DFT results

* K2SnSeTe (space group P21/m), Bi atom occupying a Te lattice site (Bi_Te), 12.5% Bi: DFT-PBEsol calculated largest E_g near the Fermi energy 0.692 eV, calculated HOMO-LUMO gap 0.000 eV
* Sn3GeSSe7 (space group Cm), Sb substituting for Se (site 6 of 7), 1 in 21: DFT (LDA) (remark: doubtful: it includes the strain energy of another functional's geometry) substitutional energy 1.3 eV
* PuGe3 (space group P4/mmm), Y substituting for Pu, 1 in 8: DFT-PBEsol unit-cell edge length a 4.199 angstrom, lattice parameter c 4.148 angstrom, average of the 12 shortest interatomic distances from the doping site 2.978 angstrom, volume change per atom 0.643 %
* Mg3Ag4Al (space group R-3m), Zn atom occupying an Al lattice site (Zn_Al), 1 in 4: DFT-PBEsol average DOS within approximately ±0.4 eV of the Fermi level 0.269 states/eV per atom
* In5As3S3 (space group Pm), neutral In vacancy defect (Vac_In) (next to 3 As and 1 S), 33-atom cell, from the pure elements: optB88-vdW (remark: doubtful: it includes the strain energy of another functional's geometry) defect formation enthalpy ΔH_f 3.0 eV
* ordered Cd0.875Zn0.125Se0.625Te0.375 (space group Pm), P atom occupying a Se lattice site (P_Se) (site 2 of 5), 1 in 10: DFT (LDA) (remark: doubtful: the moment doesn't fit the electron count, so bands are partly filled on this k-mesh) total magnetic moment per cell 0.509 Bohr magnetons, largest atomic spin magnetic moment 0.192 Bohr magnetons
* (010) Ni2Cu13 surface (space group P-1), 10.7 Å film: HISS (remark: doubtful: it includes the strain energy of another functional's geometry) surface energy 1.6 J m⁻²
* ordered HfS1.4Se0.6 (space group Cm), freestanding sheet, 1 layer: rVV10 conduction band minimum below the vacuum level 5.1 eV
* (010) ScTa2Ru surface (space group Immm), 6.7 Å film: DFT (LDA) average DOS within approximately ±0.2 eV of the Fermi level 1.060 states/eV per atom
* BaTlAs (space group P3m1), Cd atom occupying a Tl lattice site (Cd_Tl), 1 in 9: r²SCAN+D3(BJ) (remark: doubtful: it includes the strain energy of another functional's geometry) substitutional energy 0.4 eV
* Mg2ZrRh (space group P4mm): DFT-HSE06 calculated E_gap 0.0 eV
* Hf2Ir (space group I4/mmm): SG4 average DOS within approximately ±0.2 eV of the Fermi level 0.635 states/eV per atom, Fermi velocity averaged over the Fermi surface 4.041 10⁵ m/s
* ordered W0.75Mo0.25Si2 (space group Cmmm), neutral O interstitial (O_i), 24-atom cell: LAK average DOS within approximately ±0.4 eV of the Fermi level 0.130 states/eV per atom
* (100) CaPt2Ga2 surface (space group I4/mmm), 6.1 Å film: DFT-HSE06 (remark: doubtful) average DOS within approximately ±0.2 eV of the Fermi level 0.269 states/eV per atom
* Ba2Pt6SiAs (space group R-3m): MACE-MPA-0 (machine-learned potential) (remark: without LO-TO splitting) highest Γ-point phonon frequency 397 cm^-1
* hexagonal diamond Si (space group P63/mmc), substitutional Ag impurity (Ag_Si), 1 in 48: DFT-HSE06 largest atomic spin magnetic moment 0.075 Bohr magnetons